Simulation summary

* ordered W$_{0.5}$Mo$_{0.5}$STe in R3m, Bi substituting for Mo (Bi$_{\mathrm{Mo}}$), site fraction 1/4: PBEsol (remark: doubtful: it includes the strain energy of another functional's geometry) substitutional energy 4.21 eV
* NbMo3S7Se in Pm, Cr substituting for Mo (next to 6 S), 1 in 6: rVV10 substitutional energy 0.77 eV